DFT results

Calculations on gaseous Mg(OMe)2 (name: dimethoxomagnesium) with ωB97X-D3(BJ) yield a distance from central Mg to ligand O of 1.761 angstrom and an angle subtended at Mg by two O atoms of 180 deg.
Calculations on gaseous Mg(acac)2 (acac: acetylacetonato) with PBE0-D3(BJ) yield a Mg-O bond length (central atom to ligand) of 1.942 angstrom, an intrinsic atomic orbital charge on the central Mg of 1.66 e and a Bader charge of the central Mg atom of 1.77 e.
With ωB97X-D3(BJ), we obtain for gaseous Mg(OH)(OtBu)⁻ (doublet, anion of: (tert-butoxo)(hydroxo)magnesium) a distance from central Mg to ligand O of 1.885 angstrom and an angle subtended at Mg by two O atoms of 119 deg.
Calculations on gaseous Mg(OH)⁻ (singlet, anion of: hydroxomagnesium) with ωB97X-D3(BJ) yield a d(Mg–O) of 1.887 angstrom.
Calculations on gaseous Mg(dmamp)2 (dmamp: 1-dimethylamino-2-methyl-2-propoxo) with PBE0-D3(BJ) yield a Mg-O bond length (central atom to ligand) of 1.879 angstrom, a Mg-N bond length (central atom to ligand) of 2.171 angstrom, an intrinsic atomic orbital charge on the central Mg of 1.63 e and a Bader charge of the central Mg atom of 1.72 e.
Calculations on gaseous Mg(OH)(OiPr) (name: hydroxo(isopropoxo)magnesium) with ωB97X-D3(BJ) yield a distance from central Mg to ligand O of 1.763 angstrom and an angle subtended at Mg by two O atoms of 179 deg.